Simulation summary

formula  system  theory  remark  result
bare W(110) surface  reaction [C11H26NSi]* + Hf(NMe2)4 → NMe2* + [C11H26NSi]Hf(NMe2)3* (Hf(NMe2)4 = tetrakis(dimethylamido)hafnium) at a full inhibitor layer of (dimethylamino)dimethyl(octyl)silane (bound by SiMe2(nOct)(NMe2) → SiC11H26N* + CH3*; 1.3 per nm²), surface cell area 1.48 nm², p = 10 Pa  transition-state theory on r2SCAN+rVV10  not checked against measurements; from a constrained structure, not a true saddle; with estimated vibrations  log10 of the frequency factor for reaction of the adsorbed molecule in s⁻¹ at 250 °C 8.5; log10[k(250 °C)/s⁻¹] for the adsorbed precursor state reacting -15.8
bare Ru(0001) surface  reaction AlH3(NMe3) → AlH2(NMe3)* + H* (AlH3(NMe3) = trihydrido(trimethylamine)aluminium) at a full inhibitor layer of butanethiol (bound by BuSH → C4H9S* + ½ H2; 5.7 per nm²), less one molecule per cell,, surface cell area 1.57 nm², p = 10 Pa  transition-state theory on r2SCAN+rVV10  not checked against measurements; from a constrained structure, not a true saddle; other bonds change too; the top may be a constrained point on the way into the layer; with estimated vibrations  log10 of the frequency factor for reaction of the adsorbed molecule in s⁻¹ at 250 °C 12.1; log10[k(250 °C)/s⁻¹] for the adsorbed precursor state reacting 6.9
hydroxylated monoclinic HfO2(-111), with 2.3 terminal OH and 2.3 bridging OH per nm²  reaction Ru(EtCp)2 → Ru(EtCp)* + EtCp* (Ru(EtCp)2 = bis(ethylcyclopentadienyl)ruthenium), 1.31 nm² cell, gas at 10 Pa  transition-state theory on r2SCAN+rVV10  this method missed its lab check on sticking probabilities; with estimated vibrations  log10 of the frequency factor for reaction of the adsorbed molecule in s⁻¹ at 250 °C 12.7; log10[k(250 °C)/s⁻¹] for the adsorbed precursor state reacting -12.2
bare Cu(111) surface  reaction [C4H9O3P]H* + HfI4 → [C4H9O3P]HfI3* + HI at a full inhibitor layer of butylphosphonic acid (bound by BuPO3H2 → PC4H10O3* + ½ H2; 5.4 per nm²), surface cell area 1.48 nm², p = 10 Pa  transition-state theory on r2SCAN+rVV10  not checked against measurements; from a constrained structure, not a true saddle; with estimated vibrations  log10 of the frequency factor for reaction of the adsorbed molecule in s⁻¹ at 250 °C 12.7; log10[k(250 °C)/s⁻¹] for the adsorbed precursor state reacting -23.4
bare (100) face of TiN  reaction MoCl5 → MoCl5* (between the inhibitors) at a full inhibitor layer of 1,2-ethanedithiol (bound by ethanedithiol → C2H5S2* + ½ H2; 3.4 per nm²), surface cell area 1.78 nm², p = 10 Pa  transition-state theory on r2SCAN+rVV10  not checked against measurements; from a constrained structure, not a true saddle; its electronic state is in doubt; the adsorbed precursor is ionized, so this holds only at about one per cell; the inhibitors move aside, over an unknown barrier; the reference layer relaxed to a lower form; the top may be a constrained point on the way into the layer; with estimated vibrations  log10 of the frequency factor for reaction of the adsorbed molecule in s⁻¹ at 400 °C 11.2; log10[k(400 °C)/s⁻¹] for the adsorbed precursor state reacting 8.5